When H2 adsorbed on a full inhibitor layer of methanesulfonic acid (bound by MeSO3H → CH3SO3* + ½ H2; 5.9 per nm²) on bare molybdenum(110) (simulation cell cross-section 1.54 nm²) is calculated with transition-state theory on r²SCAN+rVV10 (remark: this method missed its lab check on layers' densities and losses), the lg(k_des/s⁻¹), molecular desorption, T = 150 °C is 12.7. When bis(ethylcyclopentadienyl)ruthenium adsorbed on a full inhibitor layer of butylphosphonic acid (bound by BuPO3H2 → PC4H10O3* + ½ H2; 5.4 per nm²), less one molecule per cell, on bare copper(111) (simulation cell cross-section 1.48 nm²) is calculated with transition-state theory on optB88-vdW//r²SCAN+rVV10 (remark: not checked against measurements; the reference layer relaxed to a lower form; with estimated vibrations), the lg(k_des/s⁻¹), molecular desorption, T = 150 °C is 10.7 and the lg(k_des/s⁻¹), molecular desorption, T = 250 °C is 12.2.